First-principles data

According to HSE06 hybrid DFT, ordered Si4Sn0.5Ge2.5C (space group Fmm2) (shear strain of +2.25% between the [100] and [010] directions) has a calculated band gap of 0.0 eV. At the DFT-LDA level, ordered Hf0.5Zr0.25Ti0.25N (space group C2/m) shows a calculated band gap of 0.0 eV. At the LDA+U level, TiAl2BaO6 (space group R-3) shows a calculated band gap of 3.6 eV. According to HISS, CuY3Se6 (space group P-1) (remark: doubtful) has a calculated band gap of 0.4 eV. According to WC, Mn2Ga2Si (space group P-3m1) has a calculated band gap of 0.0 eV. According to TASK, ordered Cd0.75Hg0.25Se0.25S0.75 (space group Amm2) has a calculated band gap of 1.6 eV. According to DFT (PBEsol), In4LiY5 (space group P4/mmm) (+1.6% uniaxial deformation along [100]) has a calculated band gap of 0.0 eV. According to N12-SX, HgCdSTe (space group R3m) has a calculated band gap of 0.0 eV. According to TASK, Ti8Si2C3N (space group Cm) (shear strain of +1.5% between the [001] and [010] directions) has a calculated band gap of 0.0 eV. According to HSE06 hybrid DFT, AgSbAs (space group P213) (at 1 gigapascals) has a calculated band gap of 0.0 eV. According to r2SCAN+rVV10, Si2H2Cl4 (space group P21/c) (at 6 gigapascals) has a calculated band gap of 4.5 eV. According to HSE03, Hf4SnS9Se (space group P3m1) has a calculated band gap of 1.0 eV. At the HSE06 hybrid DFT level, ordered PbMg0.5Zn0.5Te2 (space group Pmmm) shows a calculated band gap of 0.0 eV. According to HSE06 hybrid DFT, NiTi (space group R-3m) has a calculated band gap of 0.0 eV. When NiTi (austenite, Pm-3m) is measured, the band gap is 0 eV (metallic, no gap). According to HSE06 hybrid DFT, Ir3Fe (space group P63/mmc) (remark: not the ground state) has a calculated band gap of 0.0 eV. According to HSE06+D3(BJ), Bi4Sb2S9 (space group Cm) has a calculated band gap of 1.1 eV. According to GW (G₀W₀@HSE06), CdSe (space group I-43m) has a calculated band gap of 2.4 eV. In the lab, CdSe (phase not stated) shows a band gap of 1.74 eV (bulk material). At the TM level, Ta2HgO6 (space group P42/mnm) ((001)-plane biaxial strain: +3%, cell clamped out of plane) shows a calculated band gap of 2.0 eV. According to r2SCAN meta-GGA, CdLiRb2F6 (space group Fm-3m) (biaxially strained by +1% in the (001) plane) has a calculated band gap of 0.0 eV. At the SCAN+rVV10 level, In5AgCu3 (space group I-4m2) shows a calculated band gap of 0.0 eV. According to HSE06 hybrid DFT, ordered Ba0.5Sr0.5Cd (space group R3m) (same cell size and shape as BaSrZn2) has a calculated band gap of 0.0 eV. At the HSE06 hybrid DFT level, CrRbI3 (space group C2/m) shows a calculated band gap of 2.1 eV. At the HSE06 hybrid DFT level, Al2GeSe (space group I-42d) (at 4 gigapascals) shows a calculated band gap of 1.7 eV. At the HSE06 hybrid DFT level, InGa5Al2P2As6 (space group Fmm2) (-4.5% biaxial strain in the (001) plane, other dimensions held) shows a calculated band gap of 1.6 eV.